Calculated properties

Compound & Symmetry & Case & Method & Voltage for one added Na atom [V] & Volume that one added Na atom takes up [Å³] & Change of the cell's net moment with one Na atom added [μB] \\
\hline
nickel palladium silicide NiPdSi$_2$ & #11 & sodium interstitial & r²SCAN & -2.05 & 23.0 & 0.00 \\